First-principles data

| Formula | Symmetry | System | Functional | Result |
|---|---|---|---|---|
| C2H8ClN5O | P-1 | -3% uniaxial strain along [001] | r2SCAN+D4 | hole effective mass (harmonic mean over directions) 4.162 m_e; strain-induced change in total energy 1.020 meV atom⁻¹; longitudinal stress in uniaxial tension (+) or compression (−) -1.118 GPa |
| ZnNaCsS2 | C2/c | - | hybrid DFT (HSE06) | unit-cell edge length a 7.851 angstrom; lattice parameter b 12.22 angstrom; lattice parameter c 6.446 angstrom; density 3.549 g/cc; mean NN distance 2.678 angstrom; angle β between the conventional lattice vectors a and c 120.3 deg |